DFT results

HSE06 hybrid DFT predicts that ZnIr₂S₄ (Fd-3m) has a theoretical least direct gap of 2.13 eV.
r2SCAN meta-GGA predicts that Ba₂MnIF₅ (C2/m) has a largest atomic moment of 4.15 μB, a magnetisation of 0.00 T and a lead of parallel spins over the best other order of -16 meV per magnetic atom.
r2SCAN meta-GGA predicts that Ba₂CeZrO₆ (C2/m) has a density of 6.25 g/cm³, an energy above competing phases of 12 meV/atom and a cohesive energy of 6.58 eV/atom.
r²SCAN+rVV10 predicts that Mo₂CF₂ (R-3m) has a magnetic moment of 0.00 μB per atom.
r2SCAN meta-GGA predicts that HgSe (I4) (spin polarisation off) has a formation energy of -0.18 eV per atom. Measurements on HgSe (F-43m) find a formation enthalpy of -43.3 kJ/mol.
r²SCAN+rVV10 predicts that CsVOF₃ (P4bm) has a largest atomic moment of 0.73 μB, a magnetisation of 0.00 T and a lead of parallel spins over the best other order of -10 meV per magnetic atom.
r2SCAN meta-GGA predicts that Ag₂Bi₂SeS₃ (R-3m) has a density of 7.28 g/cm³, an energy above competing phases of 16 meV/atom and a cohesive energy of 3.02 eV/atom.
PBEsol+DMFT at 600 K, paramagnetic predicts that Li₂CoO₃ (C2/m) (double counting: following, kelvin: 600) has a gap of the paramagnet by DMFT of 0.0 eV, a paramagnet's largest lasting local moment along one axis by DMFT of 1.0 μB and a largest instantaneous local moment along one axis by DMFT of 1.55 μB.
DFT (PBE) predicts that Pb₃SI₃Br (P2₁/m) has a density of 6.11 g/cm³, an energy above competing phases of 18 meV/atom and a cohesive energy of 2.83 eV/atom.
PBEsol+DMFT at 1200 K with U = 6 eV and a fixed double counting, paramagnetic gives Ni₇O₈ (Fm-3m) (u: 6.0, double counting: fixed, kelvin: 1200) a paramagnet's gap by DMFT of 0.4 eV, a paramagnet's largest lasting local moment along one axis by DMFT of 1.8 μB and a largest instantaneous local moment along one axis by DMFT of 1.82 μB.
r2SCAN meta-GGA gives SrOs₂Al₂B (P4/mmm) a volume of 17.1 Å³ per atom.
r²SCAN+D4 gives ZnGeI₄ (Pm) a theoretical excess of a free layer's least direct gap over its band gap of 0.00 eV, a depth of a free layer's highest filled level below the vacuum's of 6.19 eV, a step in the vacuum level across a free layer of 0.39 eV, a theoretical excess of a free layer's band gap over the crystal's of 0.22 eV and a net moment of a free layer of 0 μB per nm².